When K2NiF4-type TiSr2O4 is calculated with HSE06, the complexity factor of the electrons in HSE06 is 4.9, the electron mass in HSE06, in the lightest direction is 0.42 mₑ, the least vertical distance from the electrons' band to the next, near its edge, in HSE06 is 0.84 eV, the assured complexity factor of the electrons in HSE06 is 3.4, the assured density-of-states mass of the electrons in HSE06 is 1.38 mₑ and the least vertical distance from the electrons' band to the next, near its edge, in HSE06, up to 5 eV is 0.84 eV.

We ran HSE06 on MgSr2TeO6 in C2/m and found that its complexity factor of the electrons in HSE06 is 1, its electron mass in HSE06, in the lightest direction is 0.41 mₑ, its electron mass in HSE06, in the heaviest direction is 0.45 mₑ, its least vertical distance from the electrons' band to the next, near its edge, in HSE06 is 2.83 eV, its assured complexity factor of the electrons in HSE06 is 1 and its assured density-of-states mass of the electrons in HSE06 is 0.42 mₑ.

We ran HSE06 on double perovskite WMgBa2O6 in Fm-3m and found that its complexity factor of the electrons in HSE06 is 3.9, its electron mass in HSE06, in the lightest direction is 1.21 mₑ, its electron mass in HSE06, in the heaviest direction is 1.21 mₑ, its least vertical distance from the electrons' band to the next, near its edge, in HSE06 is 0.67 eV, its assured complexity factor of the electrons in HSE06 is 3.9 and its assured density-of-states mass of the electrons in HSE06 is 3.01 mₑ.

We ran HSE06 on double perovskite NbInBa2O6 and found that its complexity factor of the electrons in HSE06 is 4.2, its electron mass in HSE06, in the lightest direction is 2.39 mₑ, its electron mass in HSE06, in the heaviest direction is 2.39 mₑ, its least vertical distance from the electrons' band to the next, near its edge, in HSE06 is 0.00 eV, its assured complexity factor of the electrons in HSE06 is 4.2 and its assured density-of-states mass of the electrons in HSE06 is 5.46 mₑ.

When TaSbO4 in Pnna is calculated with HSE06, the complexity factor of the electrons in HSE06 is 2.7, the electron mass in HSE06, in the lightest direction is 1.16 mₑ, the electron mass in HSE06, in the heaviest direction is 3.01 mₑ, the least vertical distance from the electrons' band to the next, near its edge, in HSE06 is 0.00 eV, the assured complexity factor of the electrons in HSE06 is 2.1 and the assured density-of-states mass of the electrons in HSE06 is 2.75 mₑ.

We ran HSE06 on Sn2Ge2O7 in P-1 and found that its complexity factor of the electrons in HSE06 is 1.4, its electron mass in HSE06, in the lightest direction is 0.86 mₑ, its electron mass in HSE06, in the heaviest direction is 3.48 mₑ, its least vertical distance from the electrons' band to the next, near its edge, in HSE06 is 0.27 eV, its assured complexity factor of the electrons in HSE06 is 1.4 and its assured density-of-states mass of the electrons in HSE06 is 1.67 mₑ.

When CdSb2O6 in P-31m is calculated with HSE06, the complexity factor of the electrons in HSE06 is 1, the electron mass in HSE06, in the lightest direction is 0.26 mₑ, the electron mass in HSE06, in the heaviest direction is 0.32 mₑ, the assured complexity factor of the electrons in HSE06 is 1, the assured density-of-states mass of the electrons in HSE06 is 0.28 mₑ and the least vertical distance from the electrons' band to the next, near its edge, in HSE06, up to 5 eV is 4.37 eV.

We ran HSE06 on WNb2Ba4O12 in R-3m and found that its complexity factor of the electrons in HSE06 is 1, its electron mass in HSE06, in the lightest direction is 1.03 mₑ, its electron mass in HSE06, in the heaviest direction is 6.41 mₑ, its least vertical distance from the electrons' band to the next, near its edge, in HSE06 is 0.15 eV, its assured complexity factor of the electrons in HSE06 is 1 and its assured density-of-states mass of the electrons in HSE06 is 1.46 mₑ.

When VScO4 in Cmcm is calculated with HSE06, the complexity factor of the electrons in HSE06 is 1.1, the electron mass in HSE06, in the lightest direction is 0.72 mₑ, the electron mass in HSE06, in the heaviest direction is 2.18 mₑ, the least vertical distance from the electrons' band to the next, near its edge, in HSE06 is 0.43 eV, the assured complexity factor of the electrons in HSE06 is 1.1 and the assured density-of-states mass of the electrons in HSE06 is 1.19 mₑ.

When Cd3CaO4 in Cmmm is calculated with HSE06, the complexity factor of the electrons in HSE06 is 1, the electron mass in HSE06, in the lightest direction is 0.22 mₑ, the electron mass in HSE06, in the heaviest direction is 0.22 mₑ, the assured complexity factor of the electrons in HSE06 is 1, the assured density-of-states mass of the electrons in HSE06 is 0.22 mₑ and the least vertical distance from the electrons' band to the next, near its edge, in HSE06, up to 5 eV is 4.48 eV.

When In3GaO6 in R-3 is calculated with HSE06, the complexity factor of the electrons in HSE06 is 1, the electron mass in HSE06, in the lightest direction is 0.23 mₑ, the electron mass in HSE06, in the heaviest direction is 0.24 mₑ, the assured complexity factor of the electrons in HSE06 is 1, the assured density-of-states mass of the electrons in HSE06 is 0.23 mₑ and the least vertical distance from the electrons' band to the next, near its edge, in HSE06, up to 5 eV is 4.11 eV.

When Sn6Bi7PrO24 in P1 is calculated with HSE06 (remark: without spin-orbit coupling), the complexity factor of the electrons in HSE06 is 1.1, the electron mass in HSE06, in the lightest direction is 0.54 mₑ, the electron mass in HSE06, in the heaviest direction is 4.07 mₑ, the least vertical distance from the electrons' band to the next, near its edge, in HSE06 is 0.38 eV, the assured complexity factor of the electrons in HSE06 is 1.1 and the assured density-of-states mass of the electrons in HSE06 is 0.85 mₑ.

We ran HSE06 on SnTi3O8 in P2 and found that its complexity factor of the electrons in HSE06 is 1.2, its electron mass in HSE06, in the lightest direction is 0.85 mₑ, its electron mass in HSE06, in the heaviest direction is 3.33 mₑ, its least vertical distance from the electrons' band to the next, near its edge, in HSE06 is 0.39 eV, its assured complexity factor of the electrons in HSE06 is 1.2 and its assured density-of-states mass of the electrons in HSE06 is 1.64 mₑ.

We ran HSE06 on GaScO3 in P63cm and found that its complexity factor of the electrons in HSE06 is 1, its electron mass in HSE06, in the lightest direction is 0.42 mₑ, its electron mass in HSE06, in the heaviest direction is 0.49 mₑ, its least vertical distance from the electrons' band to the next, near its edge, in HSE06 is 0.92 eV, its assured complexity factor of the electrons in HSE06 is 1 and its assured density-of-states mass of the electrons in HSE06 is 0.43 mₑ.

We ran HSE06 on Bi3SbO7 in P-1 and found that its complexity factor of the electrons in HSE06 is 2, its electron mass in HSE06, in the lightest direction is 0.76 mₑ, its electron mass in HSE06, in the heaviest direction is 1.82 mₑ, its least vertical distance from the electrons' band to the next, near its edge, in HSE06 is 0.19 eV, its assured complexity factor of the electrons in HSE06 is 2 and its assured density-of-states mass of the electrons in HSE06 is 1.58 mₑ.

We ran HSE06 on TaAsO4 in Pnna and found that its complexity factor of the electrons in HSE06 is 2.4, its electron mass in HSE06, in the lightest direction is 0.89 mₑ, its electron mass in HSE06, in the heaviest direction is 1.70 mₑ, its least vertical distance from the electrons' band to the next, near its edge, in HSE06 is 0.00 eV, its assured complexity factor of the electrons in HSE06 is 1.1 and its assured density-of-states mass of the electrons in HSE06 is 0.94 mₑ.

We ran HSE06 on Ge6SiO8 in F-43m and found that its complexity factor of the electrons in HSE06 is 4, its electron mass in HSE06, in the lightest direction is 0.60 mₑ, its electron mass in HSE06, in the heaviest direction is 0.60 mₑ, its least vertical distance from the electrons' band to the next, near its edge, in HSE06 is 0.98 eV, its assured complexity factor of the electrons in HSE06 is 4 and its assured density-of-states mass of the electrons in HSE06 is 1.50 mₑ.

When pyrochlore Cd2Sb2O7 is calculated with HSE06, the complexity factor of the electrons in HSE06 is 1, the electron mass in HSE06, in the lightest direction is 0.25 mₑ, the electron mass in HSE06, in the heaviest direction is 0.25 mₑ, the least vertical distance from the electrons' band to the next, near its edge, in HSE06 is 2.95 eV, the assured complexity factor of the electrons in HSE06 is 1 and the assured density-of-states mass of the electrons in HSE06 is 0.24 mₑ.

When orthorhombic GaLaO3 in Pnma is calculated with HSE06, the complexity factor of the electrons in HSE06 is 1, the electron mass in HSE06, in the lightest direction is 0.39 mₑ, the electron mass in HSE06, in the heaviest direction is 0.56 mₑ, the least vertical distance from the electrons' band to the next, near its edge, in HSE06 is 0.69 eV, the assured complexity factor of the electrons in HSE06 is 1 and the assured density-of-states mass of the electrons in HSE06 is 0.47 mₑ.

When Ga2InN3 in Cmc21 is calculated with HSE06, the complexity factor of the electrons in HSE06 is 0.9, the electron mass in HSE06, in the lightest direction is 0.17 mₑ, the electron mass in HSE06, in the heaviest direction is 0.18 mₑ, the least vertical distance from the electrons' band to the next, near its edge, in HSE06 is 2.64 eV, the assured complexity factor of the electrons in HSE06 is 0.9 and the assured density-of-states mass of the electrons in HSE06 is 0.17 mₑ.

We ran HSE06 on NbLu3O7 in C2221 and found that its complexity factor of the electrons in HSE06 is 1.1, its electron mass in HSE06, in the lightest direction is 0.86 mₑ, its electron mass in HSE06, in the heaviest direction is 3.96 mₑ, its least vertical distance from the electrons' band to the next, near its edge, in HSE06 is 0.19 eV, its assured complexity factor of the electrons in HSE06 is 1.1 and its assured density-of-states mass of the electrons in HSE06 is 1.81 mₑ.

We ran HSE06 on trirutile MgSb2O6 and found that its complexity factor of the electrons in HSE06 is 1, its electron mass in HSE06, in the lightest direction is 0.29 mₑ, its electron mass in HSE06, in the heaviest direction is 0.34 mₑ, its least vertical distance from the electrons' band to the next, near its edge, in HSE06 is 2.11 eV, its assured complexity factor of the electrons in HSE06 is 1 and its assured density-of-states mass of the electrons in HSE06 is 0.32 mₑ.

We ran HSE06 on MgBaO2 in Cmcm and found that its complexity factor of the electrons in HSE06 is 1.2, its electron mass in HSE06, in the lightest direction is 0.31 mₑ, its electron mass in HSE06, in the heaviest direction is 1.16 mₑ, its least vertical distance from the electrons' band to the next, near its edge, in HSE06 is 1.37 eV, its assured complexity factor of the electrons in HSE06 is 1.2 and its assured density-of-states mass of the electrons in HSE06 is 0.63 mₑ.

We ran HSE06 on cubic Ta2CaO6 and found that its complexity factor of the electrons in HSE06 is 2.2, its electron mass in HSE06, in the lightest direction is 0.57 mₑ, its electron mass in HSE06, in the heaviest direction is 0.57 mₑ, its least vertical distance from the electrons' band to the next, near its edge, in HSE06 is 0.00 eV, its assured complexity factor of the electrons in HSE06 is 2.2 and its assured density-of-states mass of the electrons in HSE06 is 0.97 mₑ.

We ran HSE06 on ScInN2 in Pmc21 and found that its complexity factor of the electrons in HSE06 is 1, its electron mass in HSE06, in the lightest direction is 0.24 mₑ, its electron mass in HSE06, in the heaviest direction is 0.44 mₑ, its least vertical distance from the electrons' band to the next, near its edge, in HSE06 is 1.91 eV, its assured complexity factor of the electrons in HSE06 is 1 and its assured density-of-states mass of the electrons in HSE06 is 0.35 mₑ.

We ran HSE06 on BeAl2SiN4 in Pc and found that its complexity factor of the electrons in HSE06 is 2.1, its electron mass in HSE06, in the lightest direction is 0.38 mₑ, its electron mass in HSE06, in the heaviest direction is 0.62 mₑ, its least vertical distance from the electrons' band to the next, near its edge, in HSE06 is 0.14 eV, its assured complexity factor of the electrons in HSE06 is 2 and its assured density-of-states mass of the electrons in HSE06 is 0.82 mₑ.

We ran HSE06 on AlCd2AgO4 in I-42m and found that its complexity factor of the electrons in HSE06 is 1, its electron mass in HSE06, in the lightest direction is 0.29 mₑ, its electron mass in HSE06, in the heaviest direction is 0.29 mₑ, its assured complexity factor of the electrons in HSE06 is 1, its assured density-of-states mass of the electrons in HSE06 is 0.28 mₑ and its least vertical distance from the electrons' band to the next, near its edge, in HSE06, up to 5 eV is 4.99 eV.

We ran HSE06 on ZnAg2SiO4 in I-4 and found that its complexity factor of the electrons in HSE06 is 1, its electron mass in HSE06, in the lightest direction is 0.35 mₑ, its electron mass in HSE06, in the heaviest direction is 0.39 mₑ, its assured complexity factor of the electrons in HSE06 is 1, its assured density-of-states mass of the electrons in HSE06 is 0.36 mₑ and its least vertical distance from the electrons' band to the next, near its edge, in HSE06, up to 5 eV is 4.90 eV.

We ran HSE06 on AlScO3 perovskite and found that its complexity factor of the electrons in HSE06 is 2.9, its electron mass in HSE06, in the lightest direction is 2.02 mₑ, its electron mass in HSE06, in the heaviest direction is 29.33 mₑ, its least vertical distance from the electrons' band to the next, near its edge, in HSE06 is 0.00 eV, its assured complexity factor of the electrons in HSE06 is 2.7 and its assured density-of-states mass of the electrons in HSE06 is 5.42 mₑ.

We ran HSE06 on TiSn9O20 in C2/m and found that its complexity factor of the electrons in HSE06 is 1, its electron mass in HSE06, in the lightest direction is 0.24 mₑ, its electron mass in HSE06, in the heaviest direction is 0.30 mₑ, its least vertical distance from the electrons' band to the next, near its edge, in HSE06 is 0.94 eV, its assured complexity factor of the electrons in HSE06 is 1 and its assured density-of-states mass of the electrons in HSE06 is 0.27 mₑ.

When Ga2Sr3O6 in C2/m is calculated with HSE06, the complexity factor of the electrons in HSE06 is 1, the electron mass in HSE06, in the lightest direction is 0.30 mₑ, the electron mass in HSE06, in the heaviest direction is 0.40 mₑ, the least vertical distance from the electrons' band to the next, near its edge, in HSE06 is 2.51 eV, the assured complexity factor of the electrons in HSE06 is 1 and the assured density-of-states mass of the electrons in HSE06 is 0.36 mₑ.

When ZnCd2O3 in Imm2 is calculated with HSE06, the complexity factor of the electrons in HSE06 is 0.9, the electron mass in HSE06, in the lightest direction is 0.18 mₑ, the electron mass in HSE06, in the heaviest direction is 0.19 mₑ, the assured complexity factor of the electrons in HSE06 is 0.9 and the assured density-of-states mass of the electrons in HSE06 is 0.18 mₑ.